Calculations on Li2PaSnCl8 (P-1) with r²SCAN+rVV10 yield a volume of 27.1 Å3/atom.